With HSEsol, we obtain for Sr<sub>8</sub>CaHg<sub>7</sub>S<sub>16</sub> (P-1, triclinic) a volume per atom of 25.8 A^3/atom.
With derived from a search for surface states (r²SCAN), we obtain for Cu2ZnSiSe3S (Cm) a semilocal E<sub>g</sub>(surface)/E<sub>g</sub>(bulk) of 100 %.
Calculations on Ag<sub>11</sub>CuV<sub>12</sub>F<sub>72</sub> (C2/m, monoclinic) with r²SCAN (remark: the magnetic order is undecided) yield a total magnetic moment per atom of 0.00 μB per atom.
Calculations on the Pr<sub>2</sub>Co<sub>2</sub>I(0001) surface (P6<sub>3</sub>/mmc, hexagonal) with RPBE yield a H adsorption energy (RPBE) of -0.44 eV, a S adsorption energy (RPBE) of -2.072 eV and a hydrogen adsorption energy minus sulfur adsorption energy calculated with the RPBE functional of 1.64 eV.
With RPA, on RPBE's structures, we obtain for a (110) slab of columbium (Nb) (Im-3m, cubic) (sites: 1) an E<sub>ads</sub>(H) from the RPA of -0.90 eV.
With r²SCAN+rVV10, we obtain for the YSb<sub>3</sub>S<sub>6</sub>(201) surface (P2<sub>1</sub>/m, monoclinic) (remark: perhaps lowered by a distortion) a surface energy per unit area of 0.33 J/m².
Calculations on beryllium monoxide (BeO) (Pm-3n, cubic) with r²SCAN yield an ion-clamped dielectric constant (r²SCAN) of 2.61. As measured, BeO (P63mc) has an electronic permittivity of 2.95 (square of refractive index).
Calculations on Ag<sub>2</sub>CdSiTe<sub>2</sub>Se<sub>2</sub> (C2, monoclinic) with HSE06 yield a calculated min. direct gap of 1.27 eV and a calculated energy gap including spin-orbit interaction of 1.10 eV.